low-density amorphous InGaZnO4 (4.75 g/cm³), O atom (bonded to 2 In and 1 Ga at 1.90 to 2.12 Å), pristine, quenched model 4 / r²SCAN (remark: such values missed their lab check; a learned potential made the glass) / oxygen-17 quadrupolar coupling C_Q 5.68 MHz / quadrupole asymmetry parameter η 0.21
amorphous multicomponent oxide with In, Ga and Zn cations in a mole ratio of 1:1:2, O atom (bonded to 4 In at 2.15 to 2.41 Å), pristine, quenched model 3 / LAK on r2SCAN geometries (remark: such values missed their lab check; a learned potential made the glass) / oxygen-17 quadrupolar coupling C_Q -1.79 MHz